{"compound": "ZnInGaO4", "space_group": "R3m", "system": "Si on Ga's site, in the growth that favours it most, with chemical potentials relative to the elements of -3.15 eV for Si and -0.8 eV for Ga", "method": "r²SCAN with HSE06 band edges", "remark": "not checked against measurements", "formation energy at the VBM for charge state +1 [eV]": -1.95, "formation energy ΔE_f with the Fermi level at the center of the bandgap [eV]": -0.43}
{"compound": "2H-WS2", "space_group": "P63/mmc", "system": "Si on S's site, in the growth that favours it most, with chemical potentials relative to the elements of -0.5 eV for Si and -1.37 eV for S", "method": "r²SCAN+rVV10 with HSE06 band edges", "remark": "not checked against measurements", "formation energy at the VBM for charge state -1 [eV]": 3.27, "formation energy at the VBM for charge state -2 [eV]": 4.51, "formation energy ΔE_f with the Fermi level at the center of the bandgap [eV]": 2.48}
{"compound": "alpha-quartz GeO₂", "space_group": "No. 152", "system": "Hf_Ge center, under the most favourable growth conditions for the dopant, Δμ_Hf = -6.41 eV and Δμ_Ge = 0 eV relative to the elemental phases", "method": "r²SCAN with HSE06 band edges", "remark": "not checked against measurements", "formation energy at the VBM for charge state 0 [eV]": 1.56, "formation energy ΔE_f with the Fermi level at the center of the bandgap [eV]": 1.56}
{"compound": "InAl7N8", "space_group": "Cm", "system": "interstitial Ni, an ordered alloy, with chemical potentials relative to the elements of -0.6 eV for Ni", "method": "r²SCAN with HSE06 band edges", "remark": "a lower state may be missing; an unsure finite-size correction; not checked against measurements", "formation energy at the VBM for charge state +4 [eV]": 1.08, "formation energy at the VBM for charge state +3 [eV]": 0.66}
{"compound": "GeSi₃", "space_group": "No. 115", "system": "Moᵢ center, alloy with ordered site occupancies, growth conditions best suited to forming the defect, μ_Mo − μ_Mo(elemental) = -1.41 eV", "method": "r²SCAN with HSE06 band edges", "remark": "a lower state may be missing; not converged with the cell's size; not checked against measurements", "formation energy at the VBM for charge state -1 [eV]": 5.12}
{"compound": "low quartz (SiO₂)", "system": "Pdᵢ center, at the chemical-potential limit giving the lowest formation energy, Δμ(Pd) = 0 eV (elemental reference)", "method": "r²SCAN with HSE06 band edges", "remark": "a lower state may be missing; not checked against measurements", "formation energy at the VBM for charge state +1 [eV]": -0.35, "formation energy at the VBM for charge state 0 [eV]": 3.90, "formation energy at the VBM for charge state -1 [eV]": 10.57, "formation energy at the VBM for charge state -2 [eV]": 17.53, "formation energy ΔE_f with the Fermi level at the center of the bandgap [eV]": 3.55}
{"compound": "α-As2Te3", "space_group": "C2/m", "system": "interstitial H, in the growth that favours it most, with chemical potentials relative to the elements of -0.71 eV for H", "method": "r²SCAN+rVV10 with HSE06 band edges", "remark": "a lower state may be missing; not checked against measurements", "formation energy at the VBM for charge state +1 [eV]": 1.06, "formation energy at the VBM for charge state 0 [eV]": 1.72, "formation energy at the VBM for charge state -1 [eV]": 1.97, "formation energy ΔE_f with the Fermi level at the center of the bandgap [eV]": 1.44}
{"compound": "zinc blende CdS", "system": "Crᵢ center, at the chemical-potential limit giving the lowest formation energy, Δμ(Cr) = -0.35 eV (elemental reference)", "method": "r²SCAN with HSE06 band edges", "remark": "a lower state may be missing; the defect may not keep this charge in a larger cell; an unsure finite-size correction; not checked against measurements", "formation energy at the VBM for charge state +4 [eV]": -0.86}
{"compound": "monoclinic ZrO₂", "system": "Siᵢ center, at the chemical-potential limit giving the lowest formation energy, Δμ(Si) = -0.02 eV (elemental reference)", "method": "r²SCAN with HSE06 band edges", "remark": "a lower state may be missing; not checked against measurements", "formation energy at the VBM for charge state +3 [eV]": -6.39, "formation energy at the VBM for charge state +2 [eV]": -3.85, "formation energy at the VBM for charge state +1 [eV]": 0.83, "formation energy at the VBM for charge state 0 [eV]": 4.99}
{"compound": "rutile SnO₂", "system": "Cuᵢ center, at the chemical-potential limit giving the lowest formation energy, Δμ(Cu) = 0 eV (elemental reference)", "method": "r²SCAN with HSE06 band edges + a hydrogenic model with r²SCAN's band mass", "remark": "a lower state may be missing; not checked against measurements", "formation energy at the VBM for charge state 0 [eV]": 2.62}
{"compound": "Ta3N5", "space_group": "Cmcm", "system": "Zn on Ta's site, on the 8f site with 6 N neighbours at a mean 2.09 Å, with chemical potentials relative to the elements of 0 eV for Zn and -1.68 eV for Ta", "method": "r²SCAN with HSE06 band edges", "remark": "not checked against measurements", "formation energy at the VBM for charge state +1 [eV]": 3.94, "formation energy at the VBM for charge state 0 [eV]": 4.91, "formation energy at the VBM for charge state -2 [eV]": 7.47, "formation energy at the VBM for charge state -3 [eV]": 8.24}
{"compound": "InP", "system": "Siᵢ center, at the chemical-potential limit giving the lowest formation energy, Δμ(Si) = 0 eV (elemental reference)", "method": "r²SCAN+rVV10 with HSE06 band edges", "remark": "a lower state may be missing; an unsure finite-size correction; not checked against measurements", "formation energy at the VBM for charge state +4 [eV]": 1.48}